WRuN (tungsten ruthenium nitride) [I-4m2, No. 119] by MACE-MPA-0 (machine-learned potential) → lowest zone-center optical phonon frequency (negative if imaginary) -333.7 1/cm
ZnSnN2 (zinc tin nitride) [R3m, No. 160] by DFT-PBE → lowest zone-center optical phonon frequency (negative if imaginary) 92.60 1/cm